Simulation summary

α-cristobalite SiO₂(101) slab with single (Q3) silanols at a coverage of 4.9 nm⁻², N atom (in C6H19BHfN3O2; bonded to 2 C and Hf; one of 3 alike) of the adsorbed product of the step B-O-H* + Hf(NMe2)4 → B-O-Hf(NMe2)3* + HNMe2 (earlier: BCl3 binds at O-H and loses Cl as HCl, then H2O replaces the grafted group's Cl with OH, releasing HCl (twice)), θ = 0.61 nm⁻²
functional: PBEsol ΔSCF on r2SCAN+rVV10 geometries
remark: not checked against measurements; the product may have lower forms
shift of the nitrogen 1s binding energy from that of nitrogen bonded to 2 C and one Hf in tetrakis(dimethylamino)hafnium vapour: -0.02 eV

Te_S in free-standing monolayer 1T-SnS₂
functional: dielectric-dependent range-separated hybrid r2SCAN
remark: a further charge may be stable
q at EF = E_VBM + Eg/2: 0.00 e
maximum stable defect charge q_max: 2 e
q_min (stable charge states): 0.00 e

cubic Cu in Fm3̄m, No. 225, suspended (111)-oriented film, 0.62 nm in thickness,, 3-atomic-layer slab, ordered H adsorption on the top side at a coverage of 9 × 10¹⁴ atoms/cm², conduction along [12̄1] at 300 K
functional: PBEsol on rescaled r2SCAN geometries
remark: not checked against measurements
width-normalised ballistic conductance for a chemical potential shift of -0.2 eV: 7.78 G₀/nm
width-normalised ballistic conductance for a chemical potential shift of -0.1 eV: 7.10 G₀/nm
width-normalised ballistic conductance for a chemical potential shift of +0.1 eV: 6.32 G₀/nm
width-normalised ballistic conductance for a chemical potential shift of +0.2 eV: 6.85 G₀/nm

m-HfO₂, Ti interstitial (Tiᵢ), total spin moment of 1 μB in the +3 charge state and 0 μB in the +2 charge state
functional: DFT (r2SCAN)
remark: the spin is unsure; the host also self-traps holes; such values missed their lab check
0 K emission peak width (FWHM) for capture of a VBM hole by the +2 charge state: 0.44 eV

amorphous InGaZnO4 of low density (5.53 g/cm³), In atom (bonded to 4 O at 2.05 to 2.11 Å), defect-free, quenched sample 3
functional: LAK on r2SCAN geometries
remark: such values missed their lab check, which had only other elements; a learned potential made the glass
quadrupole coupling constant C_Q of ¹¹⁵In: -135 MHz

InAs (F-43m) at 6.25% Ge occupancy of the As site (1.1×10²¹ Ge atoms per cm³), neutral dopants in a periodic supercell, lattice constants fixed at the undoped r2SCAN+rVV10 values, without SOC
functional: HSE06 on r2SCAN geometries
remark: not checked against measurements
M_rms·V_cell for dopant scattering of holes (q = 0.73 Å⁻¹, states 0.26 eV from Ev): 120 eV Å³

bare Ru(0001), (2,4-dimethylpentadienyl)(ethylcyclopentadienyl)ruthenium adsorbed on a full inhibitor layer of 3-hexyne (bound by hexyne → C6H9* + ½ H2; 3.2 per nm²), less one molecule per cell,, 1.57 nm² cell, gas at 10 Pa
functional: transition-state theory on rev-vdW-DF2//r2SCAN+rVV10
remark: not checked against measurements; with estimated vibrations
log10 of the equilibrium fractional coverage by the intact molecule at 250 °C, ignoring reactions: -10.7

antipolar Pbca-HfO₂ with 6.25% of the host cations replaced by barium and 3.12% of the oxygen sites left vacant to compensate, cell and ions relaxed to zero stress, single Hf₃₀Ba₂O₆₂ SQS cell
functional: r2SCAN+rVV10
remark: not checked against measurements
energy referenced to the polar Pca21 structure: -27.3 meV per formula unit

the aqueous cleavage of the Si-N bond of Si(OSi(OH)3)(OH)2-NHSiH3 (a cluster model of nitride with silica on it) by F⁻, 3 further explicit waters, etchant at 1 mol/L, associative path
functional: PBE0-D3(BJ)/SMD//B3LYP-D4
remark: this method missed its lab check; the change with temperature is unreliable; ωB97M-V's Si-N barriers are far below those from measured etch rates
log10 of the Eyring rate constant per bond (s⁻¹) at 80 °C and 1 M etchant: 3.4

N adsorbed on clean Ge(100)-p(2×2) with tilted dimers, 12.5 atoms/nm², 1.28 nm² slab cell
functional: r2SCAN+rVV10
remark: a rebuilt layer, which a real surface needn't reach; this method missed its lab check on level shifts
ΔE_vac vs. the unmodified surface (referenced to the potential deep in the slab): 0.12 eV

aqueous Si-O scission with NH₂O⁻ as the etching species (SiF₃-OSi(OH)₃ cluster for SiO₂), microsolvated by 3 extra waters, 1 mol/L etchant, associative route
functional: ωB97M-V/C-PCM//B3LYP-D4
remark: this method missed its lab check; in ωB97M-V/SMD it lies below a neighboring minimum, so is no barrier from that side
relative free energy of TS2 at 25 °C (Si-O bond formation, separated reactants taken as zero): -70.4 kJ/mol
free energy of the H-transfer transition state TS3 relative to the isolated reactants at 25 °C: -73.3 kJ/mol

a free-standing (100) film of 6 cation layers cut from non-polar orthorhombic (Pbcn) Hf0.5Zr0.5O2, indexed on a 4.9 × 5.7 × 5.2 Å cell, Hf and Zr in alternate planes, at -3% biaxial strain, bare
functional: one-shot HSE06 on r2SCAN+rVV10 orbitals and geometries
remark: not checked against measurements; the film left that phase as it relaxed, and what it became depends on the search; the k-mesh can miss a band edge
mean IE of the two faces: 8.39 eV
electron affinity χ (two-surface average): 3.23 eV
calculated E_gap (counting any surface states): 5.17 eV